DFT results

[r2SCAN meta-GGA] C2 Ga2 Nb1 V3 (P3m1): L* (CIELAB colour) = 76, color coordinate a* = 0.00, b* value = -2, chroma in the CIE L*a*b* colour space = 2
[r2SCAN meta-GGA] Au1 Nd1 Pb1 (P63/mmc): L* (CIELAB colour) = 76, color coordinate a* = 3, b* value = 2, chroma in the CIE L*a*b* colour space = 3
[r2SCAN meta-GGA] Al9 Co3 Y2 (Cmcm): L* (CIELAB colour) = 77, color coordinate a* = 0.00, b* value = -1, chroma in the CIE L*a*b* colour space = 1
[r2SCAN meta-GGA] C1 N1 Zr2 (R-3m): L* (CIELAB colour) = 53, color coordinate a* = 24, b* value = -3, chroma in the CIE L*a*b* colour space = 24
[r2SCAN meta-GGA] MgZr5Zn6 (Immm): L* (CIELAB colour) = 79, color coordinate a* = 0.00, b* value = 2, chroma in the CIE L*a*b* colour space = 2
[r2SCAN meta-GGA] Ca2 Ni1 Pd3 Sb4 (P-4m2): L* (CIELAB colour) = 70, color coordinate a* = 12, b* value = 6, chroma in the CIE L*a*b* colour space = 13
[r2SCAN meta-GGA] Ga3 Nb12 Si1 (Pmmm): L* (CIELAB colour) = 80, color coordinate a* = 0.00, b* value = 4, chroma in the CIE L*a*b* colour space = 4
[r2SCAN meta-GGA] Ti1 V3 (Fm-3m): L* (CIELAB colour) = 75, color coordinate a* = 3, b* value = 0.00, chroma in the CIE L*a*b* colour space = 3
[r2SCAN+rVV10] AuNb2Te4 (P3m1): L* (CIELAB colour) = 72, color coordinate a* = -2, b* value = 6, chroma in the CIE L*a*b* colour space = 6
[r2SCAN meta-GGA] Ba1 Ga1 Ge1 Pt2 (P4/nmm): L* (CIELAB colour) = 79, color coordinate a* = -7, b* value = 11, chroma in the CIE L*a*b* colour space = 13
[r2SCAN meta-GGA] B2 Gd1 Rh3 (P6/mmm): L* (CIELAB colour) = 76, color coordinate a* = 3, b* value = 6, chroma in the CIE L*a*b* colour space = 7
[r2SCAN meta-GGA] NiPdGa (P4/nmm): L* (CIELAB colour) = 76, color coordinate a* = 3, b* value = 2, chroma in the CIE L*a*b* colour space = 3
[r2SCAN meta-GGA] Al3 Au1 La2 (Fmmm): L* (CIELAB colour) = 76, color coordinate a* = -1, b* value = 2, chroma in the CIE L*a*b* colour space = 2
[r2SCAN meta-GGA] Zn5Ga2Al (Pbam): L* (CIELAB colour) = 93, color coordinate a* = -2, b* value = -3, chroma in the CIE L*a*b* colour space = 4
[r2SCAN meta-GGA] WMoBe4 (P-3m1): L* (CIELAB colour) = 80, color coordinate a* = 1, b* value = 3, chroma in the CIE L*a*b* colour space = 3
[r2SCAN meta-GGA] Pd15 Sn4 Zr1 (P4/mmm): L* (CIELAB colour) = 84, color coordinate a* = 0.00, b* value = 3, chroma in the CIE L*a*b* colour space = 3
[r2SCAN meta-GGA] Ba3 N4 Si2 (Imma): L* (CIELAB colour) = 45, color coordinate a* = 7, b* value = -3, chroma in the CIE L*a*b* colour space = 8
[r2SCAN meta-GGA] Fe3 Ge2 Sc1 (P63/mmc): L* (CIELAB colour) = 79, color coordinate a* = 0.00, b* value = 10, chroma in the CIE L*a*b* colour space = 10
[r2SCAN meta-GGA] Ga2 Pd8 Sn1 (C2/m): L* (CIELAB colour) = 80, color coordinate a* = 0.00, b* value = 6, chroma in the CIE L*a*b* colour space = 6
[r2SCAN meta-GGA] VNi15Ge4 (P4/mmm): L* (CIELAB colour) = 86, color coordinate a* = -1, b* value = 6, chroma in the CIE L*a*b* colour space = 6
[r2SCAN meta-GGA] Ba2PdCu2 (C2/m): L* (CIELAB colour) = 72, color coordinate a* = 3, b* value = 1, chroma in the CIE L*a*b* colour space = 4
[r2SCAN meta-GGA] Ni1 Rh3 Y4 (Pmmm): L* (CIELAB colour) = 72, color coordinate a* = 8, b* value = 7, chroma in the CIE L*a*b* colour space = 11
[r2SCAN meta-GGA] ZrNb5 (Cmmm): L* (CIELAB colour) = 78, color coordinate a* = 4, b* value = 0.00, chroma in the CIE L*a*b* colour space = 4
[r2SCAN meta-GGA] Al4 Ca2 In1 Zn3 (P-4m2): L* (CIELAB colour) = 80, color coordinate a* = 1, b* value = -3, chroma in the CIE L*a*b* colour space = 3